First-principles data

When a-Sb21Si15Te64 is calculated with r2SCAN+rVV10 (remark: a learned potential made the glass), the mean Born effective charge of antimony is 3.10 e, the mean Born effective charge of silicon is 2.06 e and the mean Born effective charge of tellurium is -1.50 e.
We ran r2SCAN+rVV10 on amorphous Hf57Al36Zr7 oxide (remark: a learned potential made the glass) and found that its density is 7.28 g cm⁻³.
We ran r2SCAN+rVV10 on amorphous Hf77Al23 oxide (remark: a learned potential made the glass) and found that its electronic dielectric constant εel is 4.11 and its relative permittivity εr (static) is 16.8.
When P on Ti's site in amorphous TiO2 (mean over sites) is calculated with r²SCAN (remark: the same calculation in HSE06 failed its lab check; a learned potential made the glass), the ε(+/0) − Ev is 2.79 eV, the ε(0/-) − Ev is 2.96 eV and the ε(+/-) − Ev is 2.87 eV.
When amorphous 14.3Al2O3-10.3ZnO-75.4TeO2 (mol%) is calculated with r²SCAN (remark: a learned potential made the glass), the DC dielectric constant is 16.105.
We ran HSE06 on Cl_i in a-Ge33.33O66.67 (remark: this method missed its lab check; a learned potential made the glass; only 2 of 6 sites gave a value) and found that its standard deviation over sites of the vertical charge transition level above the VBM, charge +1 to 0 is 0.00 eV and its standard deviation over sites of the vertical charge transition level above the VBM, charge 0 to +1 is 0.03 eV.
When a-Al0.58Si0.42O0.684N0.684 is calculated with r2SCAN+rVV10 (remark: a learned potential made the glass), the minimum thermal conductivity κ_min at 300 K from the Cahill model is 1.5 W m-1 K-1, the Cahill–Pohl κ_min in the high-temperature limit is 2.0 W m-1 K-1, the longitudinal sound velocity vl is 8.60 km/s and the shear wave velocity is 4.85 km/s.
When amorphous Co59Fe30Nb11 is calculated with r²SCAN (remark: a learned potential made the glass), the harmonic lattice specific heat CV at 500 K is 0.392 kJ/(kg K) and the harmonic lattice specific heat CV at 600 K is 0.396 kJ/(kg K).
We ran r2SCAN+rVV10 on amorphous 60.8HfO2-13.9Nb2O5-12.7La2O3-12.7BaO (mol%) (remark: a learned potential made the glass) and found that its electronic dielectric constant εel is 4.13 and its relative permittivity εr (static) is 20.3.
We ran r2SCAN+rVV10 on amorphous 44.4B2O3-38.7SiO2-16.9Y2O3 (mol%) (remark: a learned potential made the glass) and found that its harmonic lattice specific heat CV at 500 K is 0.871 kJ/(kg K) and its harmonic lattice specific heat CV at 600 K is 0.932 kJ/(kg K).
When a-Al0.54Hf0.46O1.323N0.271 is calculated with r2SCAN+rVV10 (remark: a learned potential made the glass), the harmonic lattice specific heat CV at 100 K is 0.133 kJ/(kg K), the harmonic lattice specific heat CV at 150 K is 0.211 kJ/(kg K), the harmonic lattice specific heat CV at 200 K is 0.278 kJ/(kg K), the harmonic lattice specific heat CV at 250 K is 0.331 kJ/(kg K), the harmonic lattice specific heat CV at 300 K is 0.371 kJ/(kg K) and the harmonic lattice specific heat CV at 400 K is 0.426 kJ/(kg K).
We ran HSE06 on a vanadium substitutional on hafnium in a-Hf33.33O66.67 (mean across sites) (remark: this method missed its lab check; a learned potential made the glass) and found that its vertical charge transition level above the VBM, charge -1 to 0 is 1.49 eV, its energy separation from the vertical -1 → 0 level up to the conduction band edge is 4.12 eV, its vertical charge transition level above the VBM, charge -2 to -1 is 3.06 eV and its energy separation from the vertical -2 → -1 level up to the conduction band edge is 2.56 eV.
When a-B64N7H29 (2.025 g/cm3) is calculated with r2SCAN+rVV10 (remark: a learned potential made the glass), the harmonic lattice specific heat CV at 100 K is 0.182 kJ/(kg K), the harmonic lattice specific heat CV at 150 K is 0.404 kJ/(kg K), the harmonic lattice specific heat CV at 200 K is 0.668 kJ/(kg K), the harmonic lattice specific heat CV at 250 K is 0.938 kJ/(kg K), the harmonic lattice specific heat CV at 300 K is 1.19 kJ/(kg K) and the harmonic lattice specific heat CV at 400 K is 1.60 kJ/(kg K).
We ran r2SCAN+rVV10 on a-Si0.7Zr0.21B0.09O1.521N0.29 (remark: a learned potential made the glass) and found that its harmonic lattice specific heat CV at 500 K is 0.818 kJ/(kg K) and its harmonic lattice specific heat CV at 600 K is 0.870 kJ/(kg K).
When amorphous 21.2Ga2O3-40SnO2-38.8ZnO (mol%) is calculated with r2SCAN+rVV10 (remark: a learned potential made the glass), the density is 5.90 g cm⁻³.
We ran r²SCAN on amorphous Mo49Si29Al22 (remark: a learned potential made the glass; this method failed its lab check) and found that its total thermal conductivity λ at T = 600 K is 7.67 W m-1 K-1.